DFT results

Crystal & Space group & Case & Functional & Remark & Result \\
\hline
Zr2InS4 & P2/m & neutral In interstitial, 28-atom cell & vdW-DF-cx & - & near-Fermi-level density of states (DOS, window half-width ≈ 0.4 eV) 0.357 states/eV per atom \\
Cu3SbS4 & Pmn21, orthorhombic & Sn replacing Cu (site 2 of 2), 1 of 12 replaced & r2SCAN+SOC & doubtful: it includes the strain energy of another functional's geometry & ΔE_sub 0.73 eV \\
intermetallic Ca6Pt5Au & Immm, orthorhombic & neutral Ca vacancy (next to 2 Au, 6 Ca and 6 Pt), 24-atom cell, μi = μi(pure element) & SevenNet-0 (machine-learned potential) & - & formation energy 1.72 eV \\
Mg3Y3PdCuGa & P3, trigonal & neutral interstitial N atom, 27-atom supercell & DFT-PBEsol & - & near-Fermi-level density of states (DOS, window half-width ≈ 0.4 eV) 0.676 states/eV per atom \\
intermetallic CrIrAl2 & Fm-3m, cubic & (110) surface plane, t_film = 8.5 Å & DFT-r2SCAN & - & magnetization M 0.88 μB/atom \\
BiSb3Se4Te2 & Cm, monoclinic & 2D slab, 1-layer & PET-MAD-S 1.6+D3(BJ) (machine-learned potential) & - & cleavage energy 0.34 J/m² \\
barium lanthanum rhodium oxide Ba2LaRhO6 & Fm-3m, cubic & S replacing O, 1 of 18 replaced & DFT-PBEsol & - & ΔE_sub 2.61 eV \\
LaYCrN4 & P21/m & (100) surface, 10.5 Å film & DFT-HSE06 & - & calculated minimum direct band gap 2.098 eV \\
iridium silicide Ir3Si & I4/mcm, tetragonal & Sc replacing Ir (13-fold site), 1 of 24 replaced & DFT-r2SCAN & - & cell parameter a 5.267 angstrom; cell length c 8.001 angstrom; mean dopant-site bond length (CN = 13) 2.767 angstrom; change in average atomic volume 1.135 % \\
ZnN4H8Cl2 & C2/m, monoclinic & S replacing Cl, 1 of 6 replaced & DFT-HSE06 & - & cell parameter a 9.130 angstrom; lattice constant b 8.099 angstrom; cell length c 4.179 angstrom; mean dopant-site bond length (CN = 5) 2.557 angstrom; change in average atomic volume 0.374 % \\
Cu6SnO8 & Fm-3m & neutral Cu interstitial, 30-atom cell, from the pure elements & BEEF-vdW & doubtful: it includes the strain energy of another functional's geometry & formation energy 1.68 eV \\
ordered In0.4Al0.6N & C2, monoclinic & neutral N vacancy (next to 3 Al and 1 In), 30-atom cell, μi = μi(pure element) & vdW-DF2 & doubtful: it includes the strain energy of another functional's geometry & formation energy 4.40 eV \\